rVV10 gives tetragonal LaVMnP$_{2}$ [I$\bar{4}$m2, #119] (remark: doubtful; without LO-TO splitting) a maximum zone-center phonon frequency (no LO-TO splitting) of 365 cm-1.
PBEsol+DMFT predicts that rhombohedral Ni$_{2}$SSe$_{2}$ [R$\bar{3}$m, #166] has a largest long-lived d-shell local moment in the paramagnetic state of 0.149 μ_B, a largest instantaneous d-shell magnetic moment of 1.096 μ_B and a quasiparticle mass enhancement 1/Z of 1.296.
HISS predicts that cubic ScNi$_{4}$Zn [F$\bar{4}$3m, #216] (+1.5% (001) biaxial strain) has a theoretical band gap of 0.00 eV.
PBEsol gives triclinic ordered Mg$_{0.75}$Cd$_{0.25}$TiN$_{2}$ [P1, #1] a m$_{h}$* (harmonic average over directions) of 0.928 mₑ.
LDA gives VMoNi4 [Pmmn] a ΔE$_{f}$ of -0.21 eV per atom.
PBEsol predicts that tetragonal ZrTiMoPd [P4mm, #99] has an atomic volume of 16.6 Å3/atom.
OFR2 predicts that orthorhombic SrCd$_{6}$ZnAg$_{3}$ [Amm2, #38] has a DOS near E$_{F}$ (about ±0.4 eV) of 0.397 states/eV per atom.
PET-OMat-S (machine-learned potential) gives monoclinic HfNiGe [P2$_{1}$/m, #11] a Debye temperature from elastic constants of 340.2 K.
PBEsol+DMFT gives tetragonal NaCu$_{2}$VS$_{4}$ [P$\bar{4}$2m, #111] (uniaxial strain ε = +1.2% along [110]) a largest long-lived d-shell local moment in the paramagnetic state of 0.067 μ_B and a largest instantaneous d-shell magnetic moment of 1.699 μ_B.
PBEsol gives tetragonal ordered Ge$_{0.25}$Si$_{0.75}$ [P$\bar{4}$m2, #115] an atomic volume of 20.8 Å3/atom.
r²SCAN predicts that orthorhombic Sc$_{2}$Cu$_{2}$Al [Immm, #71] has a theoretical density of 4.732 g/cm3, a mean nearest-neighbor separation of 2.565 Å, a lattice parameter a of 4.108 Å, a b lattice parameter of 5.230 Å, a lattice parameter c of 7.969 Å and an average nearest-neighbor distance at the 10-coordinate Cu site of 2.724 Å.
GFN1-xTB (tight binding) gives monoclinic TiMo$_{2}$S$_{8}$ [C2/m, #12] (remark: without LO-TO splitting) a maximum zone-center phonon frequency (no LO-TO splitting) of 419 cm-1.